According to r2SCAN on r2SCAN+rVV10 geometries, a Pca2_1 ZrO2 (001) slab in vacuum (8 cation layers) (polar axis c, with 2 H2O taken up on each face per 27 Å² cell, faces named by its polarization as cut) (remark: not checked against measurements; the film left that phase as it relaxed, and what it became depends on the search; sensitive to the arrangement of H) has a vacuum level on the side the polarization points toward minus that on the opposite side of 0.00 eV.

According to RPBE, Zn diffusion along the Σ7 (321)[-111] symmetric tilt grain boundary in fcc Rh (remark: the same calculation in r2SCAN missed its lab check) has an activation energy for diffusion along [-111] (including any defect formation energy) of 1.66 eV and an activation energy for diffusion along [1-45] (including any defect formation energy) of 1.66 eV.

At the DFT (LDA) level, wurtzite Zn0.67Mg0.33O with Si on 2.08% of the cation sites and compensating vacancies on 2.08% of the cation sites (stress-free, one quasi-random Zn30Mg16SiO48 cell) (remark: not checked against measurements) shows a basal-plane static dielectric constant at fixed strain of 7.93 and a low-frequency dielectric constant for E ∥ c, clamped cell of 8.88.

At the PBE0-D3(BJ)/SMD//B3LYP-D4 level, the aqueous cleavage of the Si-O bond of Si-OH at a corner of the cage Si4O6, whose other corners bear H (a cluster model of SiO2) by acid hydrolysis with H3O⁺ (3 further explicit waters, etchant at 1 mol/L, associative path) (remark: this method missed its lab check; probably too high, as the hydronium must stay beside the bond) shows an Int3 adduct free energy vs. free reactants (25 °C) of 60.5 kJ/mol, a ΔG(isolated reactants → Si–O cleavage TS4) at 25 °C of 68.6 kJ/mol and a ΔG of the product complex vs. separated reactants (25 °C) of 27.2 kJ/mol.

According to ωB97M-V/SMD//B3LYP-D4, Si(GeH3)3–OH + H3O⁺(aq) (Si–O acid hydrolysis, SiGe cluster model) (3 further explicit waters, etchant at 1 mol/L, associative path) (remark: this method missed its lab check; in ωB97M-V/SMD it lies below a neighboring minimum, so is no barrier from that side; probably too high, as the hydronium must stay beside the bond) has a Gibbs free energy of the first transition state (Si-O bond formation and H transfer) relative to the separated reactants at 25 °C of 58.6 kJ/mol and a G_rel of transition state 2 (H transfer and Si–O bond rupture, 25 °C, zero at the isolated reactants) of 59.6 kJ/mol.

At the r2SCAN-D4/SMD//B3LYP-D4 level, wet-chemical Ge-Si bond oxidation in SiGe (Ge(SiH3)(OH)2-SiH3 cluster) by aqueous H2O2 containing NH3 (3 further explicit waters, etchant at 1 mol/L, its parts already together, multistep oxidation) (remark: this method missed its lab check; the change with temperature is unreliable; ωB97M-V's barriers for Ge and SiGe are far above those from measured etch rates) shows a log10 of the Eyring rate constant per bond (s⁻¹) at 80 °C and 1 M preassociated etchant of 5.9.

At the DD-r2SCAN level, the C-Mg pair (C_i–Mg_C) in cubic diamond (C) (in its lowest form at each charge) shows a ΔV_rel (q = -2, EF = EV) of 19.7 Å3, a relaxation volume in charge state -2 with the Fermi level at the conduction band minimum of 17.9 Å3, a (dE_f/dε_∥)_min over orientations, (001) biaxial strain, tension positive, q = -2, EF = E_VBM of -1267 meV/%, a largest (most positive) strain derivative of the formation energy among defect orientations, (001) biaxial tension, charge state -2, Fermi level at the valence band maximum of -549 meV/%, a rate of change of the formation energy with uniaxial-stress tensile strain along [110], q = -2, Fermi energy at the valence band edge, lowest value over orientations of -684 meV/% and a strain coefficient of the formation energy (tension positive) for uniaxial loading along [110] with free lateral relaxation, most positive over orientations, charge -2, Fermi level at EV of -218 meV/%.

At the HSE06 ΔSCF on r2SCAN+rVV10 geometries level, a Cl atom (in Cl5Si2; bonded to Si; one of 5 alike) of the adsorbed product of the step O-H* + Si2Cl6 → O-Si(SiCl3)Cl2* + HCl (SiCl3 = trichlorosilyl) on amorphous Al2O3 surface at a coverage of 7.2 OH per nm² (coverage 0.90 per nm²) (remark: not checked against measurements; one small patch, and a learned potential made the glass; the surface is metastable, as it has a lower form; the product may have lower forms) shows a ΔBE(Cl 2p3/2) vs. Cl bonded to Si in Si2Cl6(g) of -1.17 eV.